hybrid DFT (HSE06) run on Cd2Zn2S3Te (Pm), neutral Cd vacancy (next to 4 S), 32-atom cell finished: computed largest eigenvalue gap in the neighborhood of the Fermi level = 1.967 eV, computed energy gap between occupied and unoccupied states = 0.000 eV